First-principles data

crystal, space group, system, experiment, theory, remark, result
bare NiAl(110) surface, -, "surface Ni atom (bonded to 6 Al and 4 Ni, and to Ga of the adsorbate; 0.2 Å below the adsorbate-free surface's top heavy atom) beside reacted GaCl3 (split into Cl2Ga (on Al and Ni) and Cl (on Al and Ni)), surface coverage 1.08 nm⁻²", -, PBEsol ΔSCF on r2SCAN+rVV10 geometries, "its lab check passed, but had no case like this; other products may be lower", "core-level Ni 2p3/2 binding energy (from the Fermi level, calibrated to one measured line) 853.09 eV; core-level Ni 2p3/2 binding-energy shift (relative to the substrate's own line) 0.22 eV"
CH₃C(CH₂)O* dissociation into CH₃CO* and CH₂* on Mo(110), -, -, -, harmonic transition-state theory on RPBE//rev-vdW-DF2, -, "log10 of the forward rate constant in s⁻¹ (200 °C) 7.1; log10 of the forward rate constant in s⁻¹ (300 °C) 8.2; log10 of the forward rate constant in s⁻¹ (400 °C) 8.9; log10 of the backward rate constant in s⁻¹ (300 °C, per site at unit coverages) 4.4"
reaction of the OH⁻ anion with Si(OH)₃–GeH₃ (model compound for SiGe) that cleaves the Si–Ge linkage in water, -, "with 3 extra explicit water molecules and 1 M etchant, via an associative route", -, LC-ωPBE-D3(BJ)/SMD//B3LYP-D4, this method missed its lab check, Gibbs energy of the product complex relative to the separated reactants (25 °C) -96.0 kJ/mol
"tetragonal (P42/nmc) Hf0.5Zr0.5O2 with Al on 6.25% of the cation sites, Gd on 6.25% of the cation sites and compensating vacancies on 3.12% of the O sites", -, "stress-free, one quasi-random Hf14Zr14Al2Gd2O62 cell", -, HSE06, "the same calculation in r2SCAN+rVV10 missed its lab check; the tetragonal cell is distorted, and is tetragonal only on average", mean static permittivity (at fixed strain) 26.9; lowest principal static permittivity (at fixed strain) 23.3; middle principal static permittivity (at fixed strain) 26.8; highest principal static permittivity (at fixed strain) 30.8
dissociation of gaseous Ir(O₂CH)₃ into Ir(O₂CH)₂ and O₂CH, -, -, -, PBE0-D3(BJ)//ωB97X-D3(BJ), not checked against measurements, bond dissociation energy at 0 K 3.27 eV
Ru(cyclo[CCHCHCHCHCH])(chd) adsorbed on Ru(10-11), -, "chd: 1,3-cyclohexadiene", -, optB88-vdW//rev-vdW-DF2, the same calculation in rev-vdW-DF2 missed its lab check, "formation energy (against Ru(s), CH4(g) and H2(g)) 9.44 eV"
amorphous GaZnO_x (Ga/Zn = 1/5), -, "O atom (bonded to 2 Ga and 2 Zn; 3.09 Å from the defect) at an O vacancy holding one H (charge +1; as H on metal; the missing O was bonded to 4 Zn; nearest metals Zn at 1.8 Å, Zn at 1.9 Å, Zn at 1.9 Å, Zn at 2.7 Å and Ga at 3.8 Å)", -, HSE06 on r2SCAN geometries, such values missed their lab check; a learned potential made the glass, quadrupole coupling C_Q of ¹⁷O 2.47 MHz
"TaN(101̄1) surface reaction Ta(NH₂)Cl₃* → Ta(NH₂)Cl₂* + Cl* (ε phase, N-terminated slab)", -, -, -, harmonic transition-state theory on optB88-vdW//rev-vdW-DF2, the same calculation in rev-vdW-DF2 missed its lab check on barriers; no saddle was found on the path, "log10 of the forward rate constant in s⁻¹ (200 °C) 13.0; log10 of the forward rate constant in s⁻¹ (300 °C) 13.1; log10 of the forward rate constant in s⁻¹ (400 °C) 13.1; log10 of the backward rate constant in s⁻¹ (300 °C, per site at unit coverages) 7.6"
ring opening of adsorbed cyclo[CCHCHCHCH] to adsorbed CHCHCHCHC on the mixed N/Ti-terminated TiN(100) surface, -, -, -, r2SCAN+rVV10//rev-vdW-DF2, the same calculation in rev-vdW-DF2 missed its lab check, activation barrier from the adsorbed reactant 1.93 eV
baddeleyite-type hafnium oxide, -, "nitrogen at an interstitial site (Nᵢ), spin magnetic moments of 1 and 0 μB in charge states -2 and -3, respectively", -, r2SCAN, one charge is never the lowest (negative U); the same atoms are lower as another defect; such energies were too low in their lab check, vertical emission energy if radiative (electron capture at charge -2) 0.51 eV; vertical photoionization energy (electron release from charge -3) 3.82 eV
monoclinic (P21/c) ZrO2 with Ba on 6.25% of the cation sites and W on 6.25% of the cation sites, -, "stress-free, one quasi-random Zr28Ba2W2O64 cell", -, LDA, -, mean static permittivity (at fixed strain) 23.9; lowest principal static permittivity (at fixed strain) 19.7; middle principal static permittivity (at fixed strain) 24.1; highest principal static permittivity (at fixed strain) 28.0
diamond-cubic germanium, "Fd3̄m, No. 227", substitutional sulfur (S_Ge), "Ge (Fd-3m): defect level below the conduction band = 0.3 eV (for S, donor (+/0), substitutional)", DD-RSH-CAM, "an unsure finite-size correction; spin-orbit coupling matters here, and is left out; this method missed its lab check", transition level above valence band (+1/0) 0.40 eV; transition level below conduction band (+1/0) 0.31 eV
amorphous In-Ga-Zn oxide (In:Ga:Zn = 1:2:1), -, "In atom (with a share of the trapped electrons; neighbours O at 2.10, 2.17, 2.38 and 2.42 Å; nearest metal In at 2.81 Å; 3.99 Å from the defect) at interstitial H (charge -1; as a hydroxyl; nearest metals Zn at 2.3 Å, Zn at 2.4 Å, Ga at 2.5 Å, In at 2.7 Å and In at 3.0 Å)", -, HSE06 on r2SCAN geometries, "such values missed their lab check, which had only other elements; a learned potential made the glass; metals trap two of the electrons, and in HSE06 such forms are almost never as stable as charge +1", quadrupole coupling C_Q of ¹¹⁵In 333 MHz; field-gradient asymmetry η 0.50
TaP (tantalum phosphide), "I4₁md, No. 109", "free-standing [100] nanowire (d = 1.2 nm), periodic Ta₁₂P₁₂ cell of 24 atoms, competing spin-polarized solution, site moments reaching 0.4 μ_B and adding up to 0.17 μ_B per cell", -, r2SCAN, "not checked against measurements; magnetic here, unlike the bulk, perhaps spuriously; functionals differ widely on its moments; not relaxed again in its lowest spin state; another spin state competes; the k-mesh may miscount a channel", "ballistic conductance per cross-sectional area (300 K, current along the wire) 0.263 ×10¹⁵ S/m²"
cristobalite-like GeSe2, I-42d, Sn on Se's site, -, DD-RSH-CAM, -, highest stable charge 2 e; lowest stable charge -2 e
HBr-induced splitting of In(OH)₂(H₂O)-NH₂ (InN model cluster) at its In–N bond under aqueous conditions, -, "3 additional explicit water molecules, 1 M preassociated etchant, incoming ligand binds to the metal first", -, ωB97M-V/C-PCM//B3LYP-D4, "this method missed its lab check; the metal has fewer neighbors than in many solids, so may react far more easily than its film; the metal may hold too few waters; ωB97M-V's barriers on metals are below measured ones", "Gibbs energy barrier at 25 °C (largest rise from the reactants or any minimum reached first) 40.8 kJ/mol; log10 of the Eyring rate per bond in s⁻¹ (25 °C, 1 mol/L of preassociated etchant) 5.7"